Computed values

A Ga atom (bonded to 5 O; 2.87 Å from the defect) at interstitial H (charge -1; as H on metal; nearest metals Ga at 1.7 Å, Ga at 1.8 Å, Ga at 2.6 Å, Ga at 2.9 Å and Ga at 3.2 Å) in amorphous Ga2O3 was studied in LAK on r2SCAN geometries (remark: such values missed their lab check; a learned potential made the glass; usually not the lowest form at this charge), where its ⁷¹Ga quadrupolar coupling constant C_Q equals 7.7 MHz.
Within PBEsol ΔSCF on r2SCAN+rVV10 geometries, a surface Ru atom (bonded to 9 Ru, and to Cl of the adsorbate; 1.2 Å below the adsorbate-free surface's top heavy atom; one of 3 alike) beside reacted SiMeCl3 (split into CH3ClSi (on O and Ru) and 2 × Cl (on Ru)) on (2×2)-O/Ru(0001) (0.25 ML, hcp hollow) (surface coverage 0.99 nm⁻²) (remark: its lab check passed, but had no case like this; other products may be lower) is found to have a Ru 3d5/2 binding energy (referenced to the Fermi level, calibrated to one measured line) of 279.73 eV and a XPS chemical shift of Ru 3d5/2 from the substrate component of -0.27 eV.
Within HSE06 on r2SCAN geometries, an O atom (bonded to 2 In and 1 Ga; 2.36 Å from the defect) at interstitial H (charge +1; as a hydroxyl; nearest metals In at 2.6 Å, In at 2.6 Å, In at 2.6 Å, Ga at 2.7 Å and In at 2.8 Å) in amorphous phase of In-Ga-Zn-O with 3:1:1 cation stoichiometry (remark: such values missed their lab check; a learned potential made the glass; includes a lasting rearrangement of the glass) is found to have a C_Q (e²qQ/h) of ¹⁷O of 4.19 MHz.
Within r2SCAN ΔSCF on r2SCAN+rVV10 geometries, an N atom (in C4H13N2Si; bonded to 2 H and Si; accepting an H bond from N) of the adsorbed product of the step N-SiH2(NHtBu)* + NH2 → N-SiH(NH2)(NHtBu)* + H (earlier: SiH2(NHtBu)2 binds at N-H and loses NHtBu as tBuNH2) on Si3N4(0001) (β phase, NH2: 6.0 nm⁻², NH: 6.0 nm⁻²) (surface coverage 0.67 nm⁻²) (remark: not checked against measurements; the product may have lower forms) is found to have a core-level N 1s binding-energy shift (relative to N bonded to H, C and Si in gaseous SiH2(NHtBu)2) of -0.78 eV, an initial-state part of the N 1s shift (relative to N bonded to H, C and Si in gaseous SiH2(NHtBu)2) of -0.33 eV and a final-state (screening) part of the N 1s shift (relative to N bonded to H, C and Si in gaseous SiH2(NHtBu)2) of -0.45 eV.
Within transition-state theory on ωB97M-V//r2SCAN+rVV10, the reaction OH* + N2H4 → NHNH2* + H2O (surface group's replacement) on hydroxylated (0001) slab of hexagonal La2O3 bearing 10.0 OH per square nanometer of surface (surface cell area 1.20 nm²) (remark: not checked against measurements; the barrier may be largely the molecule's release from another site; the products lie above the transition state; the saddle may be that of another motion) is found to have a base-10 logarithm of the per-site rate (s⁻¹, per free site) of barrier crossing from the gas at 1 Torr and 100 °C of -5.9, a base-10 logarithm of the per-site rate (s⁻¹, per free site) of barrier crossing from the gas at 1 Torr and 200 °C of -4.5, a base-10 logarithm of the per-site rate (s⁻¹, per free site) of barrier crossing from the gas at 1 Torr and 300 °C of -3.5, a base-10 logarithm of the per-site rate (s⁻¹, per free site) of barrier crossing from the gas at 1 Torr and 400 °C of -2.8, a log10(k/s⁻¹) from the adsorbed state at 100 °C of -4.7 and a log10(k/s⁻¹) from the adsorbed state at 200 °C of -1.1.
Within r2SCAN+rVV10, the reaction O-AlMeCl* + O3 → O-AlCl(OOOMe)* (oxidant's insertion; following O-H* + AlMe2Cl → O-AlMeCl* + CH4; the grafted Al is bonded to one O and one OH of the surface) on silanol-terminated SiO2(101) in the α-cristobalite structure, αOH = 4.9 OH/nm² (single silanols only) (surface cell area 1.63 nm²) is found to have a bond distance of the new Al-O bond in the product state of 1.78 Å and a bond distance of the new C-O bond in the product state of 1.43 Å.
Within HSE06, substitutional nitrogen on the oxygen site paired with substitutional nitrogen on the oxygen site (N_O–N_O) in rutile SnO2 [#136] (charge +1, spin 1/2, about C1 symmetry, nucleus: Sn with 5 O at 2.05 to 2.07 Å and 1 N at 2.23 Å, 3.24 Å from the atom with the most spin) (remark: this charge is never the stable one) is found to have an atomic spin population (Voronoi partitioning) of 0.028 electrons, a spin-up minus spin-down s occupation in the atom's PAW sphere of 0.015 electrons, an integrated p spin density inside the atomic PAW sphere of 0.016 electrons, an integrated d spin density inside the atomic PAW sphere of 0.011 electrons and an atomic f spin population ρf (PAW sphere) of 0.001 electrons.
Within r2SCAN, In2O3 [Ia-3] (bixbyite-type structure, in tension along [111], other stresses relaxed) is found to have a volume change at 1% tensile strain of 0.4 %, a volume change at 2.5% tensile strain of 0.9 %, a volume change at 5% tensile strain of 1.8 %, a volume change at 7.5% tensile strain of 2.9 %, a volume change at 10% tensile strain of 4.1 % and a volume change at 12.5% tensile strain of 5.3 %.
the protonolysis channel of the gas-phase AlH(CH3)2 + HN(CH3)2 reaction leading to Al(N(CH3)2)(CH3)2 + H2 was studied in r2SCAN-D4//ωB97X-D3(BJ), where its enthalpy of reaction at 298 K equals -93.3 kJ mol⁻¹.
the hydrogen atom adsorbed on the Si/Ti termination of Ti5Si3(0001) (2.1 × 10¹⁴ H atoms/cm², lowest-energy position) was studied in rev-vdW-DF2, where its frozen-host frequency of the lowest-lying of the three vibrational modes of the hydrogen atom equals 802 1/cm, its H vibrational frequency (second highest of three modes, frozen lattice) equals 1126 1/cm and its highest of the three vibrational frequencies of H (host atoms fixed) equals 1135 1/cm.
Within DD-RSH-CAM, substitutional phosphorus on the gallium site (P_Ga) in luzonite-type Ga3AlAs4 (alloy with ordered site occupancies) is found to have a maximum stable charge state, q_max of 2 e and a q_min (lowest stable charge state) of -1 e.
Within r2SCAN, an N vacancy near the interface of Si3N4 on the polar faces of Al0.25Ga0.75N (5.5 Å into the amorphous Si3N4 from interface 1, the metal face, (0001), of Al0.25Ga0.75N against Si3N4, at a site bonded to 3 Si) (remark: one site in one model; a metastable level in HSE06; the defect moves or rebonds away from this site; the same calculation in HSE06 missed its lab check) is found to have an Et − Ev (+1/0), Al0.25Ga0.75N of 2.55 eV and an Et − Ev (0/-1), Al0.25Ga0.75N of 1.42 eV.
A Zn atom (bonded to 4 O at 1.89 to 2.07 Å) in amorphous In-Zn oxide (In:Zn = 1:2) (defect-free, quenched sample 6) was studied in HSE06 on r2SCAN geometries (remark: such values missed their lab check; a learned potential made the glass), where its zinc-67 quadrupolar coupling C_Q equals 28.1 MHz.
Within HISS, V_Si near the nitrided SiO2/4H-SiC interface on the polar faces (3.2 Å into the 4H-SiC from interface 1, the Si face, (0001), of 4H-SiC against nitrided SiO2, at a site bonded to 4 C) (remark: one site in one model; the defect moves or rebonds away from this site; a broken-symmetry spin state; the same calculation in HSE06 missed its lab check) is found to have a position of the 0/-2 charge transition level relative to the valence-band maximum of 4H-SiC of 2.39 eV.
The reaction 1/2 Cl2(g) → Cl(surface) on clean Ta(110) surface after uptake of 4.3 Cl atoms/nm² (surface unit cell of 0.92 nm²) was studied in r2SCAN+rVV10 (remark: this method missed its lab check), where its avg. reaction energy, zero to current coverage equals -3.72 eV and its mean energy change of the reaction on going from 3.3 nm⁻² to this coverage equals -3.47 eV.
Within BEEF-vdW on rev-vdW-DF2 geometries, an ordered monolayer of the phosphonic acid C11H25O3P (R-PO(OH)2 → RPO3H* + ½ H2, R = undecyl) on pristine (111) facet of Pt (5 molecules/nm², 1 per cell) (remark: not checked against measurements; includes a rearrangement of the surface) is found to have an average reaction energy per adsorbate (uncoated surface and gas as reference, negative = favourable) of -0.80 eV.